Calculations on orthorhombic CsKPtP2 [Cmcm] with r2SCAN+rVV10 shifted to the HSE06 gap yield a zero-frequency electronic refractive index of 2.74, an ion-clamped dielectric constant of 7.51, an optical constant n at 589 nm of 3.72, a static electronic birefringence of 0.559, a double refraction for 589 nm light of 1.816 and a direct-transition absorption onset at α = 1 × 10⁴ cm⁻¹ of 2.06 eV.
Calculations on BaCaAs2O7 [P-1] with DFT-r2SCAN yield an effective hole mass parallel to b of 4.3 m_0 and a hole effective mass at 8° from the normal to the bc plane of 10 m_0.
Calculations on monoclinic C10H10Cl2N2S2Zn [C2/c] with r2SCAN+rVV10 yield a mean net atomic charge of N from Bader analysis of -1.34 e, a mean net atomic charge of H from Bader analysis of 0.19 e, a mean net atomic charge of Zn from Bader analysis of 1.05 e, a mean net atomic charge of C from Bader analysis of 0.15 e, a mean net atomic charge of S from Bader analysis of -0.19 e and a mean net atomic charge of Cl from Bader analysis of -0.69 e.
Calculations on tetragonal Ta4NbRu5 [P4/mmm] with DFT-r2SCAN yield a L* of 77, an a* value of 0.00, a b* coordinate in CIELAB colour space of -3 and a CIELAB chroma C* of 3.
Calculations on V4O3F9 [P1] with r2SCAN+U yield a mean net atomic charge of V from Bader analysis of 2.28 e, a mean net atomic charge of O from Bader analysis of -0.90 e and a mean net atomic charge of F from Bader analysis of -0.71 e.
With DFT-r2SCAN, we obtain for orthorhombic Zr5Ge2Bi2 [Cmce] (remark: metallic, and in good metals electrons carry most of the heat) a bulk-to-shear modulus ratio of 2.95, a longitudinal sound velocity of 4.23 km s⁻¹, a shear wave velocity of 2.04 km s⁻¹, a mean sound velocity vm of 2.30 km s⁻¹, a Debye characteristic temperature of 244 K and a κ_min of 0.59 W/(m·K).
With DFT-r2SCAN, we obtain for tetragonal Y2CoNi3Si4 [P-4m2] an atomic volume of 14.6 Å³/atom.
With r2SCAN+rVV10, we obtain for hexagonal CsY2InSe4 [P-6m2] an electron density-of-states effective mass of 2.4 m_0, a Nc at 300 K of 9.4e+19 cm^-3, an energy separation between the two lowest conduction bands of 0.23 eV, a valence-band hole effective mass of 0.75 m_0, a hole density-of-states effective mass of 1.1 m_0 and a Nv at 300 K of 2.7e+19 cm^-3.